DFT results

At the PET-OMat-S (machine-learned potential) level, Ti4Co3IrBi4 [P-43m] shows a bulk modulus B of 126 GPa. According to DFT-HSE06, Pd4Ag2ZnCd [P4/mmm] has a bulk modulus B of 124 GPa. According to DFT-PBEsol, ordered Al$_{2}$Te$_{0.5}$Se$_{2.5}$ [C2, #5] has a bulk modulus B of 76 GPa. According to PET-OMat-S (machine-learned potential), Fe$_{2}$Ni$_{9}$Cu [P4/mmm, #123] has a bulk modulus B of 180 GPa. At the DFT-PBEsol level, RbCaClBr2 [Cmcm] shows a bulk modulus B of 22 GPa. At the SevenNet-l3i5 (machine-learned potential) level, Yb$_{2}$NiPdSb$_{2}$ [P$\bar{4}$m2, #115] shows a bulk modulus B of 68 GPa. According to PET-OMat-S (machine-learned potential), TaCrIrNi [Pmmm, #47] has a bulk modulus B of 219 GPa. According to PET-OMat-S (machine-learned potential), Mn$_{4}$CoGa [C2/m, #12] has a bulk modulus B of 68 GPa.